{"compound": "thermal atomic layer deposition of nickel on Ni(111) from Ni(dmap)2, O3 and H2 dosed in that order", "system": "doses: 10 Pa for 2 s then 100 Pa for 10 s then 100 Pa for 10 s, with 5 s purges, dmap: 1-dimethylamino-2-propoxide", "method": "a mean-field microkinetic model on optB88-vdW//rev-vdW-DF2 (worse than guessing on published processes)", "remark": "this model missed its lab check; the model has no sink for the precursor's carbon, so any that stays limits growth; no sign that the precursor is stable", "T_max of the ALD window (temperature scan from 50 to 400 °C) [°C]": 175}